According to perturbation theory (r2SCAN), monoclinic HgTe6 (No. 5) has an electronic permittivity, as AMSET was given it of 24.4.

According to perturbation theory (r2SCAN), rhombohedral Sr3LaBi3 (No. 161) (temperature: 600, bands: hse06, carriers: electrons, doping: 19) has an electronic permittivity, as AMSET was given it of 12.2.

According to perturbation theory (r2SCAN), antimonselite (Sb2Se3) (temperature: 600, bands: hse06, carriers: electrons, doping: 19) has an electronic permittivity, as AMSET was given it of 14.9.

At the perturbation theory (r2SCAN) level, NaInSb2 (P-421m) (temperature: 600, bands: hse06, carriers: holes, doping: 19) shows an electronic permittivity, as AMSET was given it of 14.2.

At the perturbation theory (r2SCAN) level, trigonal CsAg3S2 (No. 164) (temperature: 900, bands: hse06, carriers: holes, doping: 19) shows an electronic permittivity, as AMSET was given it of 4.3.

According to perturbation theory (r2SCAN), tetragonal In2GeS (No. 122) (temperature: 900, bands: hse06, carriers: holes, doping: 19) has an electronic permittivity, as AMSET was given it of 12.2.

At the perturbation theory (r2SCAN) level, α-SnSe (Pnma) shows an electronic permittivity, as AMSET was given it of 15.0.

At the perturbation theory (r2SCAN) level, rhombohedral Cs2NaNi3RhTe6 (No. 166) (temperature: 300, bands: hse06, carriers: holes, doping: 19) shows an electronic permittivity, as AMSET was given it of 13.0.

According to perturbation theory (r2SCAN), Cu3VSe4 (P-43m) (temperature: 300, bands: hse06, carriers: electrons, doping: 19) has an electronic permittivity, as AMSET was given it of 7.7.

According to perturbation theory (r2SCAN), Cu3AgP8 (P1) (temperature: 600, bands: hse06, carriers: holes, doping: 19) has an electronic permittivity, as AMSET was given it of 14.0.

At the perturbation theory (r2SCAN) level, Au3TaTe4 (P-43m) (temperature: 300, bands: hse06, carriers: holes, doping: 19) shows an electronic permittivity, as AMSET was given it of 9.6.

According to perturbation theory (r2SCAN), rhombohedral Zn2Sn3Te5 (No. 160) (temperature: 600, bands: hse06, carriers: electrons, doping: 19) has an electronic permittivity, as AMSET was given it of 17.7.

At the perturbation theory (r2SCAN) level, hexagonal Cs2KSb (No. 194) (temperature: 600, bands: hse06, carriers: holes, doping: 19) shows an electronic permittivity, as AMSET was given it of 6.1.

According to perturbation theory (r2SCAN+U), trigonal CsCu3O2 (No. 164) (temperature: 600, bands: hse06, carriers: holes, doping: 19) has an electronic permittivity, as AMSET was given it of 4.0.

According to perturbation theory (r2SCAN), tetragonal HgCdAs2P2 (No. 76) (temperature: 600, bands: hse06, carriers: electrons, doping: 19) has an electronic permittivity, as AMSET was given it of 11.6.

At the perturbation theory (r2SCAN) level, rhombohedral NaBiTeSe (No. 160) (temperature: 900, bands: hse06, carriers: holes, doping: 19) shows an electronic permittivity, as AMSET was given it of 10.6.